compound  symmetry  case  method  remark  axial ⁹¹Zr hyperfine coupling b (A∥ = a + 2b) [MHz]
monoclinic ZrO2  P21/c  Mn on Zr's site, charge 0, spin 3/2, about C1 symmetry, nucleus: Zr with 7 O at 2.04 to 2.26 Å, 3.12 Å from the atom with the most spin  DD-PBE0 on HSE06 geometries  hardly checked against measurements for such a metal; the isotropic part lacks core polarization  -0.70